DFT results

rev-vdW-DF2 run on B2 In1 N3 in P6_3/mcm, hexagonal finished: formation enthalpy = -0.57 eV atom⁻¹
DFT-LDA run on magnesium bromide in R-3m, rhombohedral finished: B0 = 25 GPa